{"formula": "SiNH6F", "sg": "R3m", "xc": "PET-OMat-S+D3(BJ) (machine-learned potential)", "volume per atom [Å3/atom]": 9.9}
{"formula": "B4N2PAs", "sg": "Cm", "xc": "DFT (r2SCAN)", "volume per atom [Å3/atom]": 10.3}